First-principles data

Mo(110), with half a layer of O in threefold hollows (2×1), Mo atom (in Cl4Mo; bonded to 4 Cl, and to 2 O of the surface) of reacted MoCl5 (split into Cl4Mo (on Mo and O) and Cl (on Mo)), coverage 0.89 per nm² | RPBE ΔSCF on r2SCAN+rVV10 geometries (remark: not checked against measurements; other products may be lower; about the mean of a spin-split line; less sure for a transition metal in a compound) | vacuum-referenced Mo 3d5/2 binding-energy shift from Mo bonded to 6 C in gas-phase molybdenum hexacarbonyl (using the adsorbate-free surface's work function) -1.09 eV
gas-phase dissociation SiF(OMe)2⁺ → Si(OMe)2⁺ + F | ωB97M-V//ωB97X-D3(BJ) (remark: not checked against measurements) | energy of dissociation at 0 K 6.19 eV